Simulation summary

| Compound | Space group | Theory | Remark | Result |
|---|---|---|---|---|
| silver copper sulfide | Pnma | r2SCAN+SOC | The undoped crystal's own electrons and holes change the coefficient by 10 μV/K or more up to 10¹⁸ per cm³ at 600 K and up to 10¹⁹ at 900 K, and the second set's often at heavier doping and lower temperature too. Those values, of which some even have their sign reversed, hang on the gap, and on giving electrons and holes the same relaxation time. r2SCAN usually makes a gap too narrow. HSE06 gives these bands a gap of 1.23 eV | intrinsic Seebeck coefficient along the c axis at room temperature 83 uV/K; intrinsic Seebeck coefficient along the c axis at 600 K 35 uV/K; intrinsic Seebeck coefficient along the c axis at 900 K 50 uV/K |
| Ga2BaH2 | P-3m1 | r2SCAN+SOC | The undoped crystal's own electrons and holes change the coefficient by 10 μV/K or more up to 10²⁰ per cm³ at 300 K, up to 10²⁰ at 600 K and up to 10²⁰ at 900 K, and the second set's often at heavier doping and lower temperature too. Those values, of which some even have their sign reversed, hang on the overlap, and on giving electrons and holes the same relaxation time. r2SCAN can close a real gap. HSE06 gives these bands no gap | undoped Seebeck coefficient at room temperature -16 uV/K; undoped Seebeck coefficient at 600 K -25 uV/K; undoped Seebeck coefficient at 900 K -29 uV/K |
| Cu2ZnSnS4 | P-42c | r2SCAN+SOC | The undoped crystal's own electrons and holes change the coefficient by 10 μV/K or more up to 10¹⁸ per cm³ at 600 K and up to 10¹⁹ at 900 K, and the second set's often at heavier doping and lower temperature too. Those values, of which some even have their sign reversed, hang on the gap, and on giving electrons and holes the same relaxation time. r2SCAN usually makes a gap too narrow. HSE06 gives these bands a gap of 1.28 eV | Seebeck tensor component Saa at room temperature without doping -555 uV/K; Seebeck tensor component Saa at 600 K without doping -256 uV/K; Seebeck tensor component Saa at 900 K without doping -172 uV/K; intrinsic Seebeck coefficient along the c axis at room temperature -519 uV/K; intrinsic Seebeck coefficient along the c axis at 600 K -257 uV/K; intrinsic Seebeck coefficient along the c axis at 900 K -164 uV/K |
| PtCuAsS2 | Cmc21 | r2SCAN+SOC | The undoped crystal's own electrons and holes change the coefficient by 10 μV/K or more up to 10²⁰ per cm³ at 300 K, up to 10²⁰ at 600 K and up to 10²¹ at 900 K, and the second set's often at heavier doping and lower temperature too. Those values, of which some even have their sign reversed, hang on the overlap, and on giving electrons and holes the same relaxation time. r2SCAN can close a real gap. HSE06 gives these bands a gap of 0.43 eV | intrinsic Seebeck coefficient along the c axis at room temperature -56 uV/K; intrinsic Seebeck coefficient along the c axis at 600 K -63 uV/K; intrinsic Seebeck coefficient along the c axis at 900 K -45 uV/K |
| ZnCuAgGeTe4 | I-4 | r2SCAN+SOC | The undoped crystal's own electrons and holes change the coefficient by 10 μV/K or more up to 10²⁰ per cm³ at 300 K, up to 10²⁰ at 600 K and up to 10²⁰ at 900 K, and the second set's often at heavier doping and lower temperature too. Those values, of which some even have their sign reversed, hang on the overlap, and on giving electrons and holes the same relaxation time. r2SCAN can close a real gap. HSE06 gives these bands a gap of 0.19 eV | Seebeck tensor component Saa at room temperature without doping -12 uV/K; Seebeck tensor component Saa at 600 K without doping -23 uV/K; Seebeck tensor component Saa at 900 K without doping -26 uV/K; intrinsic Seebeck coefficient along the c axis at room temperature 6 uV/K; intrinsic Seebeck coefficient along the c axis at 600 K 17 uV/K; intrinsic Seebeck coefficient along the c axis at 900 K 38 uV/K |
| TiS5 | Cmcm | r2SCAN+SOC | The undoped crystal's own electrons and holes change the coefficient by 10 μV/K or more up to 10¹⁹ per cm³ at 300 K, up to 10¹⁹ at 600 K and up to 10²⁰ at 900 K, and the second set's often at heavier doping and lower temperature too. Those values, of which some even have their sign reversed, hang on the gap, and on giving electrons and holes the same relaxation time. r2SCAN usually makes a gap too narrow. HSE06 gives these bands a gap of 0.06 eV | intrinsic Seebeck coefficient along the c axis at room temperature 32 uV/K; intrinsic Seebeck coefficient along the c axis at 600 K 52 uV/K; intrinsic Seebeck coefficient along the c axis at 900 K 64 uV/K |
| Sr2Ba2As2O | I4/mmm | HSE06+SOC | - | undoped Seebeck coefficient at 600 K -155 uV/K; undoped Seebeck coefficient at 900 K -180 uV/K |
| SrSn3Se4 | Pm | r2SCAN+SOC | The undoped crystal's own electrons and holes change the coefficient by 10 μV/K or more up to 10¹⁸ per cm³ at 900 K, and the second set's often at heavier doping and lower temperature too. Those values hang on the gap, and on giving electrons and holes the same relaxation time. r2SCAN usually makes a gap too narrow. HSE06 gives these bands a gap of 0.83 eV | undoped Seebeck coefficient at 600 K -20 uV/K; undoped Seebeck coefficient at 900 K -39 uV/K |